Simulation summary

clean (001) face of TiSi₂ in the C54 structure, surface Ti atom (bonded to 7 Si, and to O of the adsorbate; 0.1 Å below the adsorbate-free surface's top heavy atom) beside reacted NO (split into N (on Si and Ti) and O (on Si and Ti)), at a coverage of 0.64/nm²
functional: PBEsol ΔSCF on r²SCAN+rVV10 geometries
remark: its lab check passed, but had no case like this; the thin slab distorts; the surface is metastable, as it has a lower form; its calibration, in a metal, may not carry over; other products may be lower
Ti 2p3/2 core-electron binding energy (CEBE) from EF on a scale anchored to one measured line: 453.75 eV